Q: What does r²SCAN+rVV10 give for a substrate-free ZrO₂ film 4 cation layers thick, cut parallel to the (010) plane of the antipolar Pbca crystal (indexed on a 10.1 × 5.3 × 5.1 Å cell, bare) (remark: not checked against measurements; it may have no barrier to the lower form; only metastable)?
A: The surface energy (mean of both faces) is 1.9 J/m², the energy relative to the bulk monoclinic (P21/c) phase is 793.8 meV per cation, the energy above the lowest structure found for this film is 81 meV per cation and the magnitude of the difference between its faces' vacuum levels is 0.00 eV.